DFT results

| Compound | Space group | System | Theory | Volume [Å³ per atom] |
|---|---|---|---|---|
| tetragonal WOBr4 | I4 | (001) biaxial strain, ε = -0.75% | rev-vdW-DF2 | 26 |
| rhombohedral In5Ga3As5Sb3 | R3m | - | vdW-DF3-opt2 | 29 |